Calculated properties

| Formula | Case | Method | Remark | Result |
|---|---|---|---|---|
| bare cubic TaN(100), distorted | B atom (bonded to 4 H and B; one of 2 alike) of intact adsorbed B2H6, coverage 0.65 per nm² | PBEsol ΔSCF on r2SCAN+rVV10 geometries | its lab check passed, but had no case like this; the thin slab distorts; the surface is metastable, as it has a lower form; the slab is probably too thin, so it may be 0.4 eV off; at best metastable, as a reacted form is lower | BE(B 1s) relative to the Fermi edge with single-line experimental calibration 189.90 eV |
| bare 4H-SiC(11-20) | B atom (in BCl2; bonded to 2 Cl, and to C of the surface) of reacted BCl3 (split into BCl2 (on C and Si) and Cl (on Si)), coverage 0.93 per nm² | r2SCAN ΔSCF on r2SCAN+rVV10 geometries | its lab check passed, but had no case like this; other products may be lower; less sure, as electrons probably drifted into a level that the hole pulls down | E_B(B 1s) (adsorbate-free surface E_vac = 0, calibrated to one experimental line) 196.98 eV |
| (10-10) surface of β-Si3N4 with NH2 and NH coverages of 4.5 and 4.5 nm⁻² | B atom (bonded to 3 Cl, and to N of the surface) of intact adsorbed BCl3, coverage = 0.76/nm2 | HSE06 ΔSCF on r2SCAN+rVV10 geometries | its lab check passed, but had no case like this | E_B(B 1s) (adsorbate-free surface E_vac = 0, calibrated to one experimental line) 197.00 eV |